Calculated properties

CaMgZnN₂ (space group P2/c) by DFT (PBE) => average first-shell bond length around the Ca site 2.712 Å